Computed values

Within rev-vdW-DF2, TlCl3 (C2/m) is found to have a Voigt–Reuss–Hill shear modulus of 6.66 GPa, a Hill-averaged Young's modulus of 17.31 GPa and a VRH Poisson's ratio of 0.299. Cd3Hg2Se2S3 (Imm2) was studied in PET-MAD-S 1.6 (machine-learned potential), where its Voigt–Reuss–Hill shear modulus equals 14.05 GPa, its Hill-averaged Young's modulus equals 38.74 GPa, its highest phonon frequency at q = 0 for the cell used in the calculation equals 274.6 1/cm, its formation energy referenced to the Imm2 phases of Cd3Hg2Se5 and Cd3Hg2S5 equals 8.013 meV per atom, its VRH Poisson's ratio equals 0.379 and its speed of sound (longitudinal, polycrystalline) equals 3.435 km s⁻¹. Within EAM (force field), MoW6 (Fmmm) is found to have a Voigt–Reuss–Hill shear modulus of 153.7 GPa, a Hill-averaged Young's modulus of 394.8 GPa and a VRH Poisson's ratio of 0.284. Within PET-OMat-S (machine-learned potential), Sn6Au3Ni2Pd (P-3m1) is found to have a Voigt–Reuss–Hill shear modulus of 27.22 GPa, a Hill-averaged Young's modulus of 73.93 GPa, an elastic stiffness coefficient c11 of 110.2 GPa, an elastic stiffness coefficient c12 of 70.58 GPa, an elastic stiffness coefficient c13 of 70.49 GPa and an elastic stiffness coefficient c33 of 143.7 GPa. AlNiPdHf (P63mc) was studied in PET-OMat-S (machine-learned potential), where its Voigt–Reuss–Hill shear modulus equals 55.51 GPa, its Hill-averaged Young's modulus equals 148.0 GPa, its elastic stiffness coefficient c11 equals 226.6 GPa, its elastic stiffness coefficient c12 equals 120.1 GPa, its elastic stiffness coefficient c13 equals 98.68 GPa and its elastic stiffness coefficient c33 equals 239.4 GPa. GaInNi6N (F-43m) was studied in MACE-MPA-0 (machine-learned potential), where its Voigt–Reuss–Hill shear modulus equals 50.74 GPa, its Hill-averaged Young's modulus equals 137.2 GPa, its highest phonon frequency at q = 0 for the cell used in the calculation equals 523.1 1/cm, its formation energy referenced to the Fm-3m phases of Ni6In2N and Ni6Ga2N equals 14.33 meV per atom, its VRH Poisson's ratio equals 0.352 and its speed of sound (longitudinal, polycrystalline) equals 5.061 km s⁻¹. Within SevenNet-0 (machine-learned potential), Pd2GdSi2 (Fmmm) is found to have a Voigt–Reuss–Hill shear modulus of 38.73 GPa, a Hill-averaged Young's modulus of 105.3 GPa, a VRH Poisson's ratio of 0.359, a speed of sound (longitudinal, polycrystalline) of 4.660 km s⁻¹, a polycrystalline transverse sound velocity of 2.185 km s⁻¹ and a Debye temperature (elastic) of 282.3 K. HfCa6S8 (Fm-3m) was studied in PET-OMAD-S (machine-learned potential), where its Voigt–Reuss–Hill shear modulus equals 32.29 GPa, its Hill-averaged Young's modulus equals 81.06 GPa, its elastic stiffness coefficient c11 equals 114.4 GPa, its elastic stiffness coefficient c12 equals 25.61 GPa, its elastic stiffness coefficient c44 equals 26.03 GPa and its VRH Poisson's ratio equals 0.255. Within MACE-MPA-0 (machine-learned potential), Au3Ag5Ti6 (Amm2) is found to have a Voigt–Reuss–Hill shear modulus of 39.96 GPa, a Hill-averaged Young's modulus of 108.4 GPa, a highest phonon frequency at q = 0 for the cell used in the calculation of 257.5 1/cm, a formation energy referenced to the I4/mmm phases of Ti3Au4 and Ti3Ag4 of -17.09 meV per atom, a VRH Poisson's ratio of 0.356 and a speed of sound (longitudinal, polycrystalline) of 4.277 km s⁻¹. ordered FeSi0.25Ge0.75 (Im-3m) was studied in MACE-MPA-0 (machine-learned potential), where its Voigt–Reuss–Hill shear modulus equals 91.08 GPa, its Hill-averaged Young's modulus equals 242.8 GPa, its highest phonon frequency at q = 0 for the cell used in the calculation equals 309.3 1/cm, its formation energy referenced to the Pm-3m phases of FeSi and FeGe equals 25.84 meV per atom, its VRH Poisson's ratio equals 0.333 and its speed of sound (longitudinal, polycrystalline) equals 6.498 km s⁻¹. Al6RhRuNb4 (P-3m1) was studied in DFT (r2SCAN), where its Voigt–Reuss–Hill shear modulus equals 102.4 GPa, its Hill-averaged Young's modulus equals 257.5 GPa, its formation energy referenced to the P63/mmc phases of Nb2RhAl3 and Nb2RuAl3 equals -3.095 meV per atom, its VRH Poisson's ratio equals 0.258, its speed of sound (longitudinal, polycrystalline) equals 6.884 km s⁻¹ and its polycrystalline transverse sound velocity equals 3.934 km s⁻¹. FeSbO4 (Cmmm) was studied in DFT (r2SCAN), where its Voigt–Reuss–Hill shear modulus equals 99.98 GPa, its Hill-averaged Young's modulus equals 257.3 GPa, its maximum spin magnetic moment on a single atom equals 4.103 μB, its VRH Poisson's ratio equals 0.287, its speed of sound (longitudinal, polycrystalline) equals 7.462 km s⁻¹ and its polycrystalline transverse sound velocity equals 4.079 km s⁻¹.